First-principles data

C6H9N5Pd [No. 2]
functional: r2SCAN+rVV10
density of states effective mass for electrons: 6.5 m0
effective density of states for electrons at room temperature: 4.2e+20 cm⁻³
spacing of the two lowest CBs: 0.19 eV
hole eff. mass: 4.7 m0
density of states effective mass of holes: 8.3 m0
effective valence band density of states (300 K): 6e+20 cm⁻³

RbSi [I41/acd]
functional: r2SCAN
density of states effective mass for electrons: 1.0 m0
effective density of states for electrons at room temperature: 2.6e+19 cm⁻³
spacing of the two lowest CBs: 0.00 eV
hole eff. mass: 1.6 m0
density of states effective mass of holes: 1.3 m0
effective valence band density of states (300 K): 3.9e+19 cm⁻³